First-principles data

At the r2SCAN+rVV10 level, TeAtI (Fmm2) shows an energy of formation of 0.0 eV/atom.
According to r2SCANh, Ba₃Li₄N₆Ti₂ (C2/m, no. 12) has an energy of formation of -1.1 eV/atom.
According to r2SCAN+rVV10, BiNaO₂ (Fdd2, no. 43) has an energy of formation of -1.5 eV/atom.
At the DFT (r2SCAN) level, BaHgZn (Pnma) shows an energy of formation of -0.4 eV/atom.
According to DFT (r2SCAN), Mo2RuSb7 (I4/mmm) has an energy of formation of -0.1 eV/atom.
According to PBE0, AgF₆LuPb (P-6, no. 174) has an energy of formation of -2.9 eV/atom.
At the DFT (r2SCAN) level, LiCaVO4 (Ima2) shows an energy of formation of -2.9 eV/atom.
At the r2SCAN+rVV10 level, AsCrTi (P-62m, no. 189) shows an energy of formation of -0.6 eV/atom.
According to r2SCAN+U, CoF₆MnPd (P312, no. 149) has an energy of formation of -2.2 eV/atom.
At the DFT (r2SCAN) level, LaIr3Si2 (P6/mmm) shows an energy of formation of -1.0 eV/atom.
At the DFT (PBE) level, Al₃NiTi₂ (P6₃/mmc, no. 194) shows an energy of formation of -0.5 eV/atom.
At the DFT (PBE) level, BaGd2CuO5 (P4/mbm) shows an energy of formation of -2.6 eV/atom.
According to DFT (r2SCAN), Ca3UN4 (I4/mmm) has an energy of formation of -1.5 eV/atom.
At the DFT (r2SCAN) level, Br₂Rb₄Te (R-3m, no. 166) shows an energy of formation of -1.6 eV/atom.
At the DFT (r2SCAN) level, B1 AsYb shows an energy of formation of -1.4 eV/atom. In the lab, it shows a formation enthalpy of -61.8 kcal/mol (NaCl structure).
According to r2SCAN+rVV10, Cl₂Cu₃O₆Se₂ (C2/m, no. 12) has an energy of formation of -0.8 eV/atom.
According to r2SCAN+rVV10, Cs₂I₆Pd (Fm-3m, no. 225) has an energy of formation of -0.9 eV/atom.
According to hybrid DFT (HSE06), Cs₂F₆Th (P-31m, no. 162) has an energy of formation of -3.7 eV/atom.
At the DFT (r2SCAN) level, PRhSe (Pca2₁, no. 29) shows an energy of formation of -0.8 eV/atom.
At the DFT (r2SCAN) level, AuMnTe₂ (I-42d, no. 122) shows an energy of formation of -0.2 eV/atom.
At the DFT (r2SCAN) level, KTaI6 (F-43m) shows an energy of formation of -0.8 eV/atom.
At the hybrid DFT (HSE06) level, SrLaCuO4 (I4mm) shows an energy of formation of -2.3 eV/atom.
According to DFT (r2SCAN), C₄N₄PtTl₂ (P-1, no. 2) has an energy of formation of 0.2 eV/atom.
At the DFT (r2SCAN) level, MgMn₂O₆Sb (P1, no. 1) shows an energy of formation of -2.1 eV/atom.
At the DFT (PBE) level, CuMnO₄Rb₂ (I-4, no. 82) shows an energy of formation of -1.4 eV/atom.
According to r2SCAN+rVV10, FeThS3 (Cmcm) has an energy of formation of -1.6 eV/atom.
At the DFT (r2SCAN) level, MgSn2As2 (R-3m) shows an energy of formation of -0.3 eV/atom.
According to DFT (r2SCAN), GdCuAu (Imm2) has an energy of formation of -0.6 eV/atom.
According to DFT (r2SCAN), FeMnNiPt₂ (Cm, no. 8) has an energy of formation of -0.3 eV/atom.
According to DFT (PBE), B₄H₃Zr₃ (R-3m, no. 166) has an energy of formation of -0.7 eV/atom.
At the DFT (r2SCAN) level, LaNiH8 (P63/mmc) shows an energy of formation of -0.1 eV/atom.
At the r2SCAN+U+rVV10 level, Ca₄CoO₅ (R3m, no. 160) shows an energy of formation of -2.8 eV/atom.